Computed values

With transition-state theory on HSE06-D3(BJ)//r2SCAN+rVV10, we obtain for the reaction O-H* + MoO2Cl2 → O-MoO2Cl* + HCl at a full inhibitor layer of (dimethylamino)dimethyl(octyl)silane (bound by SiMe2(nOct)(NMe2) + H* → SiC10H23* + C2H7N; 2.8 per nm²) on a-SiO<sub>2</sub> with an OH site density of 4.1 sites/nm² (1.45 nm² slab cell, gas phase at 10 Pa) (remark: not checked against measurements; an unconfirmed saddle; one patch of a glass that a learned potential made; the slab has a lower form; with estimated vibrations) an activation energy for reaction out of the adsorbed state from the Arrhenius equation at 400 °C of 2.23 eV, a lg(k/s⁻¹) for the reaction starting from the adsorbed state, 400 °C of -4.3, a log10 of the rate constant of the reverse reaction in s⁻¹ at 400 °C of 9.4 and a log10 of the reactive uptake coefficient at 400 °C of -15.9.